| Compound | Symmetry | Theory | abs. cross section per particle volume (small sphere in water, 400–700 nm) [μm²/μm³] | abs. cross section per particle volume (small sphere in water, 700–1350 nm) [μm²/μm³] |
|---|---|---|---|---|
| LaRuGa₂ | Pnma, No. 62 | r2SCAN | 11 | 3.8 |
| LaMgRh | Pnma, No. 62 | r2SCAN | 14 | 6.3 |